Computed values

Within RPBE ΔSCF on r2SCAN+rVV10 geometries, a surface Ti atom (bonded to 5 N, and to F of the adsorbate; 0.2 Å above the adsorbate-free surface's top heavy atom) beside the adsorbed product of the step MoF6 → MoF5* + F* on bare TiN(100) (coverage 0.86 per nm²) (remark: its lab check passed, but had no case like this; the program warned about the relaxation's electronic state; may be in another magnetic state; the product may have lower forms; may include a change of magnetic state) is found to have a ΔBE(Ti 2p3/2) vs. the substrate peak of 0.28 eV.